rhombohedral C$_4$NTi$_5$ in R$\bar{3}$m was studied in r2SCAN, where its states at the Fermi level equals 0.20 per eV per atom.
AlCrSnO6 in P42nm was studied in r²SCAN+U, where its states at the Fermi level equals 0.061 per eV per atom.
Within r2SCAN, hexagonal CuGaLa in P6$_3$/mmc is found to have a states at the Fermi level of 0.75 per eV per atom.
Within r2SCAN, tetragonal Fe$_2$MnV$_3$ in P4/mmm is found to have a states at the Fermi level of 0.46 per eV per atom.
Within r2SCAN, tetragonal Ca$_2$PdPt$_4$Sb$_3$ in P$\bar{4}$m2 is found to have a states at the Fermi level of 0.47 per eV per atom.
Within r2SCAN, monoclinic Ag$_4$La$_3$Mg$_7$ in C2/m is found to have a states at the Fermi level of 0.71 per eV per atom.
Within r²SCAN+U, orthorhombic CoGa$_2$IrO$_8$ in Cmmm is found to have a states at the Fermi level of 0.26 per eV per atom.
tetragonal PdRh$_2$V$_2$ in P4/mbm was studied in r2SCAN, where its states at the Fermi level equals 0.71 per eV per atom.